First-principles data

SiGe in Imm2, -0.8% biaxial strain in the (001) plane by DFT-r2SCAN => atomic volume 22.3 Å^3/atom